DFT results

At the r2SCAN level, Sr3(SeO3)2Cl2 (C2) shows an electrons per atom (filled shells, Se 4p) of 2.1, a band centre from the valence band top (filled shells, Se 4p) of -4.77 eV, an electrons per atom (filled shells, Cl 3p) of 5.8, a band centre from the valence band top (filled shells, Cl 3p) of -1.88 eV, an electrons per atom (filled shells, O 2p) of 5.0 and a band centre from the valence band top (filled shells, O 2p) of -2.48 eV.
According to r2SCAN, Pt3RuLa2P4 (P-4m2, tetragonal) has a sizes of spin moments (with spin-orbit coupling, Ru) of 0.52 μB.